Calculated properties

MgCd₂P₂ [P-3m1] (carriers: electrons) was studied in PBEsol, with HSE06's band energies, where its electron mobility from full matrix elements, along the best axis equals 400 cm²/(V s), its electron mobility in the basal plane, where the crystal is tetragonal, trigonal or hexagonal equals 380 cm²/(V s), its electron mobility along c, where the crystal is tetragonal, trigonal or hexagonal equals 400 cm²/(V s), its weighted electron mobility, the mobility times the density-of-states mass to the power 3/2 equals 270 cm²/(V s), its momentum relaxation time of electrons equals 50 fs and its size of the Seebeck coefficient with 10¹⁸ electrons per cm³, by that model equals 410 μV/K.
Within PBEsol, with HSE06's band energies, KNbS2 [P63/mmc] (carriers: electrons) is found to have an electron mobility from full matrix elements, along the best axis of 110 cm²/(V s), an electron mobility in the basal plane, where the crystal is tetragonal, trigonal or hexagonal of 110 cm²/(V s), an electron mobility along c, where the crystal is tetragonal, trigonal or hexagonal of 12 cm²/(V s), a weighted electron mobility of 210 cm²/(V s), a momentum relaxation time of electrons of 22 fs and a size of the Seebeck coefficient with 10¹⁸ electrons per cm³, by that model of 540 μV/K.
CaSnO3 [R-3] (carriers: electrons) was studied in PBEsol, with HSE06's band energies, where its electron mobility from full matrix elements, along the best axis equals 160 cm²/(V s), its electron mobility in the basal plane, where the crystal is tetragonal, trigonal or hexagonal equals 160 cm²/(V s), its electron mobility along c, where the crystal is tetragonal, trigonal or hexagonal equals 120 cm²/(V s), its weighted electron mobility, the mobility times the density-of-states mass to the power 3/2 equals 35 cm²/(V s), its momentum relaxation time of electrons equals 33 fs and its acoustic phonons' share of the electrons' resistance, to the nearest 5% equals 0.0 %.
K₃Au₃Sb₂ [R-3m] (carriers: electrons) was studied in PBEsol, with HSE06's band energies, where its electron mobility from full matrix elements, along the best axis equals 320 cm²/(V s), its electron mobility in the basal plane, where the crystal is tetragonal, trigonal or hexagonal equals 320 cm²/(V s), its electron mobility along c, where the crystal is tetragonal, trigonal or hexagonal equals 22 cm²/(V s), its weighted electron mobility, the mobility times the density-of-states mass to the power 3/2 equals 69 cm²/(V s), its momentum relaxation time of electrons equals 28 fs and its size of the Seebeck coefficient with 10¹⁸ electrons per cm³, by that model equals 370 μV/K.
Cd₂SbI [I-42d] (carriers: electrons) was studied in PBEsol, with HSE06's band energies, where its electron mobility from full matrix elements, along the best axis equals 740 cm²/(V s), its electron mobility in the basal plane, where the crystal is tetragonal, trigonal or hexagonal equals 740 cm²/(V s), its electron mobility along c, where the crystal is tetragonal, trigonal or hexagonal equals 730 cm²/(V s), its weighted electron mobility, the mobility times the density-of-states mass to the power 3/2 equals 28 cm²/(V s), its momentum relaxation time of electrons equals 51 fs and its size of the Seebeck coefficient with 10¹⁸ electrons per cm³, by that model equals 230 μV/K.